| formula | symmetry | case | method | remark | result |
|---|---|---|---|---|---|
| ordered Mg₀.₅Zn₀.₅SnAs₂ | I4̄, no. 82 | point defect Ga(Sn) (site 1 of 2), 1 in every 10 substituted | HSE06 hybrid DFT | - | theoretical energy gap between occupied and unoccupied states 0.000 eV |
| Cs3KAu2P2 | Pm | - | r2SCAN meta-GGA | - | a-axis lattice constant 6.425 Å; lattice parameter b 6.602 Å; c-axis lattice parameter 6.756 Å |
| Ni₅Al₂Ge | C2/m, no. 12 | point defect Cu(Al), 1 in every 8 substituted | HLE17 | doubtful: the average over energy may be far from the value at the Fermi level itself, and can even change the other way | D(E) averaged from about 0.4 eV below to about 0.4 eV above EF 0.496 states/eV per atom |
| ThRuSi₃ | I4mm, no. 107 | point defect Al(Si) (4-fold site), 1 in every 15 substituted | r2SCAN meta-GGA | - | a-axis lattice constant 4.224 Å; c-axis lattice parameter 9.984 Å; mean dopant-site bond length (CN = 4) 2.549 Å; change in average atomic volume 0.626 % |
| SrAlGeH | P3m1, no. 156 | point defect Hg(Al), 1 in every 18 substituted | r2SCAN meta-GGA | - | a-axis lattice constant 4.249 Å; c-axis lattice parameter 4.995 Å; ⟨dNN⟩ at the dopant site 2.095 Å; change in average atomic volume 0.633 % |
| Bi5SbSe3Te6 | Cm | sheet, 1 layer | HSE06+D3(BJ) | doubtful | E_vac − E_CBM 4.59 eV |
| HfRh3Ge2 | P63/mmc | neutral Hf-on-Rh antisite (14-fold site), 36-atom cell, from the pure elements | PET-MAD-S 1.6 (machine-learned potential) | - | formation energy E_f 0.19 eV |
| MoIr | P4/mmm, no. 123 | (101) face, slab thickness = 8.9 Å | HSE06 hybrid DFT | - | D(E) averaged from about 0.2 eV below to about 0.2 eV above EF 0.622 states/eV per atom |
| GeO₂ | C2/m, no. 12 | (001) face, slab thickness = 15.1 Å | r²SCAN+rVV10 | - | E_surf 0.94 J/m^2 |
| skutterudite IrAs₃ | - | point defect Pd(Ir), 1 in every 8 substituted | HSE06 hybrid DFT | - | theoretical energy gap between occupied and unoccupied states 0.000 eV |
| ScTi₄Rh₅ | P4/mmm, no. 123 | - | HSE06 hybrid DFT | - | D(E) averaged from about 0.2 eV below to about 0.2 eV above EF 0.679 states/eV per atom |
| Rb2Mg3GeP4 | C222 | S substituting for P, 1 in 16 | r2SCAN meta-GGA | - | total spin magnetic moment of the cell 1 μB; maximum spin magnetic moment on a single atom 0.193 μB |